DFT results

When erbium-doped Hf$_{0.5}$Zr$_{0.5}$O$_{2}$ in the polar Pca2_1 phase, Er on 6.25% of cation sites with compensating V_O on 1.56% of O sites ((001) film, biaxial strain ε = 0%, one quasi-random cation arrangement in a Hf$_{15}$Zr$_{15}$Er$_{2}$O$_{63}$ cell) is calculated with DFT (LDA) (remark: not checked against measurements), the mean static permittivity (at fixed strain) is 22.7, the static permittivity normal to the film (at fixed strain) is 24.0, the mean optical permittivity is 5.25, the static permittivity along the long axis a (at fixed strain) is 19.8, the static permittivity along b (at fixed strain) is 24.3 and the static permittivity along the polar axis c (at fixed strain) is 24.0.